compound & space group & system & functional & remark & result \\
\hline
TaRh & P4/nmm & (001) surface, 6.0 Å film & PBEsol+DMFT & - & highest long-lived on-site d-electron moment in the paramagnetic (PM) phase 0.020 Bohr magnetons; largest instantaneous d-shell magnetic moment 1.264 Bohr magnetons; ratio of the quasiparticle effective mass to the band mass 1.023 \\
TiCl3 & - & sheet & PBEsol+DMFT & - & highest long-lived on-site d-electron moment in the paramagnetic (PM) phase 0.943 Bohr magnetons; largest instantaneous d-shell magnetic moment 1.420 Bohr magnetons \\
Zr$_{5}$RuFe$_{4}$ & P4/mmm & (110) surface plane, 4.5 Å film & PBEsol+DMFT & - & highest long-lived on-site d-electron moment in the paramagnetic (PM) phase 0.754 Bohr magnetons; largest instantaneous d-shell magnetic moment 1.884 Bohr magnetons; ratio of the quasiparticle effective mass to the band mass 1.641 \\
B2 rhodium aluminide & - & antimony atom occupying an aluminum lattice site (Sb$_{\mathrm{Al}}$), 1 in 16 & PBEsol+DMFT & - & highest long-lived on-site d-electron moment in the paramagnetic (PM) phase 0.080 Bohr magnetons; largest instantaneous d-shell magnetic moment 1.122 Bohr magnetons \\
BaSrRu2O6 & Imm2 & - & PBEsol+DMFT & - & highest long-lived on-site d-electron moment in the paramagnetic (PM) phase 1.146 Bohr magnetons; largest instantaneous d-shell magnetic moment 1.825 Bohr magnetons; ratio of the quasiparticle effective mass to the band mass 2.389 \\
RuAl2 & Fddd & Tl substituting for Al, 25% Tl & PBEsol+DMFT & - & highest long-lived on-site d-electron moment in the paramagnetic (PM) phase 0.029 Bohr magnetons; largest instantaneous d-shell magnetic moment 1.436 Bohr magnetons \\
LiNbO3-type magnesium titanate & - & copper atom occupying a magnesium lattice site (Cu$_{\mathrm{Mg}}$), 1 in 8 & PBEsol+DMFT & - & highest long-lived on-site d-electron moment in the paramagnetic (PM) phase 0.931 Bohr magnetons; largest instantaneous d-shell magnetic moment 0.978 Bohr magnetons \\
NbWMoSe$_{6}$ & Cm & - & PBEsol+DMFT & - & highest long-lived on-site d-electron moment in the paramagnetic (PM) phase 0.177 Bohr magnetons; largest instantaneous d-shell magnetic moment 1.704 Bohr magnetons; ratio of the quasiparticle effective mass to the band mass 1.064 \\
Co2B & I4/mcm & Pd substituting for Co, 1 in 16 & PBEsol+DMFT & - & highest long-lived on-site d-electron moment in the paramagnetic (PM) phase 0.538 Bohr magnetons; largest instantaneous d-shell magnetic moment 1.516 Bohr magnetons \\
Ba2TiNbO6 & Fm-3m & - & PBEsol+DMFT & - & highest long-lived on-site d-electron moment in the paramagnetic (PM) phase 0.167 Bohr magnetons; largest instantaneous d-shell magnetic moment 1.424 Bohr magnetons \\
MnNb$_{2}$S$_{6}$ & C2/m & - & PBEsol+DMFT & not the ground state & highest long-lived on-site d-electron moment in the paramagnetic (PM) phase 3.201 Bohr magnetons; largest instantaneous d-shell magnetic moment 3.414 Bohr magnetons \\
NiTi & P2$_{1}$/m & - & PBEsol+DMFT & - & highest long-lived on-site d-electron moment in the paramagnetic (PM) phase 0.118 Bohr magnetons; largest instantaneous d-shell magnetic moment 1.631 Bohr magnetons; ratio of the quasiparticle effective mass to the band mass 1.212 \\
TiNbCo$_{5}$Al & P4/mmm & - & PBEsol+DMFT & - & highest long-lived on-site d-electron moment in the paramagnetic (PM) phase 0.426 Bohr magnetons; largest instantaneous d-shell magnetic moment 1.737 Bohr magnetons \\
TiCrIrZn & F$\bar{4}$3m & (110) surface plane, 8.5 Å film & PBEsol+DMFT & - & highest long-lived on-site d-electron moment in the paramagnetic (PM) phase 3.956 Bohr magnetons; largest instantaneous d-shell magnetic moment 4.104 Bohr magnetons \\
MnSb2S4 & P-1 & N substituting for S (site 2 of 4), 1 in 16 & PBEsol+DMFT & not the ground state & highest long-lived on-site d-electron moment in the paramagnetic (PM) phase 4.775 Bohr magnetons; largest instantaneous d-shell magnetic moment 4.799 Bohr magnetons \\
Mo2Si3C5 & Imm2 & - & PBEsol+DMFT & - & highest long-lived on-site d-electron moment in the paramagnetic (PM) phase 0.193 Bohr magnetons; largest instantaneous d-shell magnetic moment 1.737 Bohr magnetons; ratio of the quasiparticle effective mass to the band mass 1.140 \\